Ga1 N1, Hg on the Ga site, charge 0, spin 1/2, about Cs symmetry, nucleus: Ga with 4 N at 1.93 to 1.94 Å, 1.94 Å from the atom with the most spin, mean of 2 alike | HSE (remark: the isotropic part lacks core polarization) | isotropic ⁶⁹Ga hyperfine coupling a: -88.0 MHz | axial ⁶⁹Ga hyperfine coupling b (A∥ = a + 2b): 0.89 MHz